With r2SCAN+U+rVV10, we obtain for Co$_{2}$P$_{3}$O$_{10}$ [P-1] a B$_{0}$ of 45 GPa.
Calculations on Rh$_{8}$W [I4/mmm] with r2SCAN yield a B$_{0}$ of 288 GPa.
With r2SCAN+rVV10, we obtain for CaGeTe$_{2}$ [Pm] a B$_{0}$ of 35 GPa.
With r2SCAN+rVV10, we obtain for kesterite-type ZnCu$_{2}$SiTe$_{4}$ a B$_{0}$ of 60 GPa.
Calculations on PdMnGe [P-62m] with r2SCAN yield a B$_{0}$ of 120 GPa.
Calculations on SnPd$_{2}$Tm [Fm-3m] with r2SCAN+rVV10 yield a B$_{0}$ of 132 GPa.
Calculations on In$_{2}$CaC$_{2}$ [P-3m1] with r2SCAN yield a B$_{0}$ of 99 GPa.
Calculations on GaMn$_{2}$Ge [I4mm] with r2SCAN yield a B$_{0}$ of 64 GPa.
Calculations on Al$_{2}$InN$_{3}$ [Cmc2$_{1}$] with r2SCAN yield a B$_{0}$ of 186 GPa.
Calculations on V$_{3}$SiN [Cmcm] with r2SCAN yield a B$_{0}$ of 237 GPa.
Calculations on SrCu3Hf4O12 [Im-3] with r2SCAN+U yield a B$_{0}$ of 209 GPa.
Calculations on CdAg$_{2}$SiTe$_{3}$Se [P1] with r2SCAN+rVV10 yield a B$_{0}$ of 43 GPa.
Calculations on Y$_{2}$CaTe$_{4}$ [P2/m] with r2SCAN yield a B$_{0}$ of 35 GPa.
Calculations on Ti6SiC4 [Cmcm] with r2SCAN yield a B$_{0}$ of 205 GPa.
Calculations on AlMnB [C2/m] with r2SCAN yield a B$_{0}$ of 145 GPa.
With r2SCAN, we obtain for ZrAsTe [Immm] a B$_{0}$ of 69 GPa.
With r2SCAN, we obtain for TiGeO$_{4}$ [P2/c] a B$_{0}$ of 248 GPa.
Calculations on ThNi5 [P6/mmm] with r2SCAN yield a B$_{0}$ of 173 GPa.
With r2SCAN, we obtain for Ga$_{2}$InLa$_{2}$ [Cmmm] a B$_{0}$ of 55 GPa.
With r2SCAN+rVV10, we obtain for Sn$_{3}$SrTe$_{4}$ [P4/mmm] a B$_{0}$ of 41 GPa.
With r2SCAN, we obtain for Ag$_{3}$NiSc$_{4}$ [P4/mmm] a B$_{0}$ of 95 GPa.
With r2SCAN, we obtain for TiLi$_{2}$TeO$_{6}$ [Pnn2] a B$_{0}$ of 112 GPa.
With r2SCAN, we obtain for RhV$_{2}$C [P6$_{3}$/mmc] a B$_{0}$ of 259 GPa.
With r2SCAN+rVV10, we obtain for Zn$_{2}$Hg$_{2}$TeS$_{3}$ [C2] a B$_{0}$ of 63 GPa.
With r2SCAN+U, we obtain for PdMnO$_{4}$ [P2/m] a B$_{0}$ of 220 GPa.
With r2SCAN, we obtain for holmium orthoferrite [Pnma] a B$_{0}$ of 198 GPa.
With r2SCAN+rVV10, we obtain for Ba2AlSbS5 [Pnma] a B$_{0}$ of 34 GPa.
Calculations on CoZr$_{2}$Ge$_{2}$ [C2/m] with r2SCAN yield a B$_{0}$ of 147 GPa.
With r2SCAN, we obtain for AlSiCN [Pmc2$_{1}$] a B$_{0}$ of 212 GPa.
With r2SCAN+rVV10, we obtain for Hf$_{3}$Li$_{5}$Se$_{8}$ [R-3m] a B$_{0}$ of 53 GPa.
With r2SCAN+rVV10, we obtain for Bi$_{4}$Ca$_{8}$H$_{2}$O [I4/mmm] a B$_{0}$ of 47 GPa.
Calculations on ZnLa$_{2}$Sb$_{4}$ [P-4m2] with r2SCAN+rVV10 yield a B$_{0}$ of 62 GPa.